Simulation summary

Na₂Sm₂Ti₃O₁₀ (I4/mmm) by hybrid DFT (HSE06) (remark: 4f moments left out) => magnetic moment 0.0 μB per atom